| Crystal | Symmetry | System | Functional | Remark | Result |
|---|---|---|---|---|---|
| monoclinic cadmium tin sulfide CdSnS2 | C2/m | - | r2SCAN meta-GGA | doubtful: the gap is so narrow that the bands may be crossed or inverted | calculated bandgap 0.09 eV |
| orthorhombic intermetallic TaNb2W2Mo | Cmmm | - | PET-OMAD-S (machine-learned potential) | - | G_VRH 64.12 GPa; Hill-averaged Young's modulus 175.1 GPa; Poisson's ratio νH in the Hill approximation 0.365; longitudinal sound velocity vl (polycrystalline) 4.651 km s⁻¹; aggregate shear-wave velocity VS 2.142 km s⁻¹; θD from elastic constants 282.6 K |
| orthorhombic intermetallic Ru2CuAl3 | Cmmm | at 2.5 GPa | SOGGA | - | cell volume per atom 12.8 A^3/atom |
| trigonal hafnium platinum sulfide HfPt3S8 | P-3m1 | - | r2SCAN+D3(BJ) | - | calculated bandgap 0.59 eV |
| tetragonal intermetallic WPt2Cu | P4/mmm | - | DFT (PBEsol) | - | C13 204.7 GPa; C33 334.1 GPa; C44 146.0 GPa; orientationally averaged unscreened plasma frequency 5.916 eV; basal-plane Drude plasma energy ħω_p 6.118 eV; bare c-axis plasma frequency ωp,c 5.490 eV |
| orthorhombic Ga3AlPSb3 | Pmm2 | - | HSE06 hybrid DFT | - | longitudinal sound velocity vl (polycrystalline) 4.756 km s⁻¹; aggregate shear-wave velocity VS 2.776 km s⁻¹; θD from elastic constants 306.9 K |
| Zn4Si3GeN8 | P1 | at 1.5 GPa | DFT (PBEsol) | - | cell volume per atom 10.4 A^3/atom |
| tetragonal scandium nickel platinum antimonide Sc2NiPtSb2 | P-4m2 | - | DFT (PBEsol) | - | cell volume per atom 19.7 A^3/atom |